Simulation summary

| crystal | space group | system | theory | remark | work function [eV] |
|---|---|---|---|---|---|
| CaTaIr(101) | #129 | t_film = 11.2 Å | PBEsol | - | 3.88 |
| Mn4FeNi5 | P4/mmm | (110) surface, 7.7 Å film | PBEsol | - | 4.63 |
| MnPt₄Ni₅(110) | #83 | t_film = 8.4 Å | PBEsol | - | 5.02 |
| BaSrPtSi | R3m | (11-20) surface, 8.5 Å film | r2SCAN+SOC | - | 2.49 |
| KMnVF6 | P312 | (11-20) surface, 8.2 Å film | WC | - | 4.35 |
| MgRhPdZn(110) | #216 | t_film = 6.4 Å | HISS+SOC | doubtful | 4.37 |
| RuZn2Si | - | (10-10) film, about 10 Å thick (on the ordered crystal's own axes), with Fe for the outermost Ru | LDA | - | 4.06 |
| Mg₆Ir₂Ag(112̄0) | #164 | t_film = 4.5 Å | HSE06 | - | 3.36 |
| Ba₃Cu₂O₆(101) | #139 | t_film = 3.8 Å | optPBE-vdW | - | 4.36 |
| Ti₃CoSi₂(001) | #58 | t_film = 11.2 Å | r2SCAN | - | 4.10 |
| Hf₄C₃N | - | (110)-oriented film, approx. thickness: 11 Å, orientation: {100} (parent cubic basis), substitution: Ge for outermost C | PBEsol | - | 4.40 |
| TaPd₂(001) | #139 | t_film = 4.2 Å | optPBE-vdW | - | 5.20 |
| Sc2Cu2Sn | Cmmm | (110) surface, 15.8 Å film | r2SCAN | - | 3.32 |
| La₂PtPd₂(001) | #71 | t_film = 8.0 Å | HSE06 | - | 2.21 |
| Au₃Cu(100) | #59 | t_film = 11.6 Å | r2SCAN+SOC | - | 5.14 |
| AuCu₂Zn(100) | #139 | t_film = 5.6 Å | r2SCAN+SOC | - | 4.59 |